Calculated properties

With LDA, we obtain for a neutral O vacancy defect (site 2 of 8) in MgZnO2 [P3m1, no. 156] (calculated in a cell of 48 atoms) an average nearest-neighbor outward relaxation at the defect site of -0.241 Å and a maximum atomic displacement in the host lattice of 0.343 Å. Calculations on a neutral Sb antisite on the In site (next to 1 As and 3 Sb) in In2AsSb [P3m1, no. 156] (calculated in a cell of 36 atoms) with r²SCAN yield an average nearest-neighbor outward relaxation at the defect site of 0.125 Å and a maximum atomic displacement in the host lattice of 0.262 Å.